| compound | space group | system | method | remark | result |
|---|---|---|---|---|---|
| SrO | No. 194 | starting from the P63/mmc structure | RPA@r2SCAN | - | energy difference ΔE vs. the rock salt (B1) structure 96.44 meV/atom |
| Sc3Tl2InSe6 | C2/m | - | HISS | - | cell volume per atom 25.9 A^3/atom |
| Al5N2P3 | No. 160 | - | PBEsol | - | minimum optical phonon frequency ω_min at the Γ point (imaginary modes negative) 69.39 cm^-1 |
| Nd3SiN | No. 221 | - | HSE06 | doubtful: the cell isn't fully relaxed | theoretical band-gap energy 0.00 eV |
| Mg4ZnO5 | No. 139 | -1.2% equibiaxial strain in (001) | PBEsol | - | strain energy 2.842 meV/atom; direction-averaged in-plane stress σ_ip (positive for tension) -4.148 GPa |
| MgCdZn4Se6 | No. 25 | - | DD-RSH-CAM | - | theoretical smallest valence-to-conduction band gap at the same k-point 2.816 eV |
| Cs4RbCuO2Te | No. 123 | +3.38% [110]/[001] shear strain | SevenNet-0 (machine-learned potential) | - | minimum optical phonon frequency ω_min at the Γ point (imaginary modes negative) 29.93 cm^-1 |
| ScPtPd2 | P4/mmm | - | PBEsol | - | bulk elastic modulus 188 GPa |
| Sc2S3 | No. 167 | +0.8% equibiaxial strain in (11-20) | PBEsol | without LO-TO splitting | top zone-centre optical mode 340 cm^-1 |
| In4GaP5 | No. 82 | -1.5% uniaxial strain parallel to [100] | PBEsol | - | cell volume per atom 24.1 A^3/atom |
| Ni2Ag3 | R-3m | - | EAM (force field) | without LO-TO splitting | top zone-centre optical mode 218 cm^-1 |
| LiBiS2 | No. 166 | +0.75% equibiaxial strain in (0001) | GW (G0W0@PBE) | - | theoretical smallest valence-to-conduction band gap at the same k-point 1.936 eV |